{"formula": "W4SnS10", "sg": "No. 8", "case": "nanosheet, 2 layers", "xc": "r²SCAN+D3(BJ)", "mean distance to the nearest neighbour [Å]": 2.416, "height between the outermost atoms [Å]": 9.294, "mean spacing of the layers [Å]": 6.142}
{"formula": "monoclinic Ga2S3", "sg": "Cc", "case": "Li substituting for Ga (site 1 of 2), 1 in 24", "xc": "r2SCAN", "remark": "doubtful: the moment doesn't fit the electron count, so bands are partly filled on this k-mesh", "net spin moment of the cell [μB]": 1, "largest spin moment on one atom [μB]": 0.443}
{"formula": "Y2HfTi3Rh6", "sg": "No. 107", "xc": "r2SCAN", "volume [Å³/atom]": 17}
{"formula": "CdI2-type CaI2", "sg": "No. 164", "case": "nanosheet, 1 layer", "xc": "HSE12", "calculated band gap [eV]": 5.4, "lab value": "bulk CaI2 (P-3m1): band gap = 6.0 eV"}
{"formula": "BiSbTe3", "sg": "No. 31", "case": "nanosheet, 1 layer", "xc": "TM", "ionization potential [eV]": 5.0}
{"formula": "Ga2Al3AsSb4", "sg": "Cm", "case": "(010) surface, 4.3 Å film", "xc": "LDA", "remark": "doubtful: it includes the strain energy of another functional's geometry", "surface energy [J/m2]": 0.6}
{"formula": "MoWNi4Si6", "sg": "Pm", "xc": "HSE12s", "calculated band gap [eV]": 0.0}
{"formula": "Hf2ZrV2Se10", "sg": "C2/m", "case": "P substituting for Se (next to 2 Hf and 1 V), 10% P", "xc": "rVV10", "density of states within about 0.4 eV of the Fermi level [states/eV per atom]": 0.456, "spin polarisation near the Fermi level [%]": 44.44, "net spin moment of the cell [μB]": 1.152, "largest spin moment on one atom [μB]": 1.177}
{"formula": "Mg2RuCoSb2", "sg": "No. 15", "case": "Cu substitutional on Co (Cu_Co), 1 in 4", "xc": "r2SCAN", "substitution energy [eV]": 0.1}
{"formula": "Rb2TaF2Br4", "sg": "No. 12", "xc": "vdW-DF2", "density of states within about 0.2 eV of the Fermi level [states/eV per atom]": 0.488}
{"formula": "Hf2Nb2VC5", "sg": "No. 160", "case": "W substitutional on vanadium (W_V), 1 in 4", "xc": "PBEsol", "density of states within about 0.4 eV of the Fermi level [states/eV per atom]": 0.312}
{"formula": "Sc3InO2", "sg": "Pmmn", "xc": "PBEsol", "density of states within about 0.4 eV of the Fermi level [states/eV per atom]": 0.393}
{"formula": "K2NaTiOF5", "sg": "I4mm", "case": "(100) surface, 8.8 Å film", "xc": "PBEsol", "surface energy [J/m2]": 0.4}
{"formula": "LiCaAs", "sg": "No. 129", "case": "neutral antisite Ca on the Li sublattice (Ca_Li), 24-atom cell", "xc": "HSE06", "remark": "doubtful: a missing or small moment may come from starting with too little spin, or none", "net spin moment of the cell [μB]": 0.000, "largest spin moment on one atom [μB]": 0.000}
{"formula": "ZrSn2S6", "sg": "P-31m", "case": "sheet, 2 layers", "xc": "mTASK", "calculated band gap [eV]": 2.0}
{"formula": "Ti5InBi2", "sg": "I4/mcm", "case": "(100) surface, 10.6 Å film", "xc": "HSE06", "work function [eV]": 4.1}
{"formula": "RhCo2Al3", "sg": "No. 123", "case": "(110) slab, 8.2 Å film", "xc": "PBEsol", "surface energy [J/m2]": 2.3}
{"formula": "Bi2Sb4S4Te5", "sg": "No. 8", "case": "nanosheet, 1 layer", "xc": "PBEsol+D3", "calculated band gap [eV]": 0.5}
{"formula": "Ga4Al6P5Sb5", "sg": "No. 1", "xc": "r²SCAN50", "calculated widest gap near the Fermi level [eV]": 2.748, "calculated gap between filled and empty levels [eV]": 2.748}
{"formula": "YbB6", "sg": "No. 221", "xc": "PBEsol", "volume [Å³/atom]": 10}
{"formula": "TaSn2PtSe8", "sg": "No. 156", "case": "S substitutional on Se (S_Se) (site 5 of 8), 1 in 32", "xc": "r2SCAN", "density of states within about 0.4 eV of the Fermi level [states/eV per atom]": 0.191}
{"formula": "Sr2PtSn6", "sg": "No. 164", "xc": "r2SCAN", "volume [Å³/atom]": 27}
{"formula": "Pd5Al2", "sg": "C2/c", "xc": "EAM (force field)", "shear modulus (Hill average) [GPa]": 38.76, "Young's modulus (Hill average) [GPa]": 106.5, "Poisson's ratio (Hill average)": 0.374, "longitudinal speed of sound in a polycrystal [km/s]": 4.619, "transverse speed of sound in a polycrystal [km/s]": 2.070, "elastic Debye temperature [K]": 279.6}
{"formula": "Y2HfZrZn12", "sg": "No. 187", "xc": "PBEsol", "formation energy [eV/atom]": -0.3}
{"formula": "Zr3PdNi3As4", "sg": "Pm", "case": "neutral As vacancy (next to 2 Ni, 2 Pd and 3 Zr), 33-atom cell", "xc": "r2SCAN", "density of states within about 0.4 eV of the Fermi level [states/eV per atom]": 0.444}
{"formula": "chalcopyrite CuGaS2", "case": "Ti substitutional on Ga (Ti_Ga), 25% Ti", "xc": "PBEsol", "net spin moment of the cell [μB]": 1, "largest spin moment on one atom [μB]": 0.704}
{"formula": "Ti2GeN", "sg": "No. 166", "case": "(11-20) slab, 7.5 Å film", "xc": "LDA", "density of states within about 0.2 eV of the Fermi level [states/eV per atom]": 0.702}
{"formula": "TiNi7", "sg": "No. 225", "xc": "r²SCAN+rVV10", "density of states within about 0.4 eV of the Fermi level [states/eV per atom]": 0.950, "spin polarisation near the Fermi level [%]": -64.49, "largest spin moment on one atom [μB]": 0.977}
{"formula": "ScZr2Rh4Zn", "sg": "R-3m", "case": "(11-20) surface, 6.7 Å film", "xc": "r2SCAN", "density of states within about 0.2 eV of the Fermi level [states/eV per atom]": 0.650}
{"formula": "SnGe3STeSe2", "sg": "No. 6", "xc": "PBEsol", "bulk modulus [GPa]": 46}
{"formula": "Cr2Ir", "sg": "No. 227", "case": "Sb substitutional on Cr (Sb_Cr), 1 in 16", "xc": "HSE06", "density of states within about 0.4 eV of the Fermi level [states/eV per atom]": 0.516}
{"formula": "Sc2CS", "sg": "No. 194", "case": "(11-20) slab, 5.1 Å film", "xc": "N12", "remark": "doubtful: it includes the strain energy of another functional's geometry", "surface energy [J/m2]": 1.8}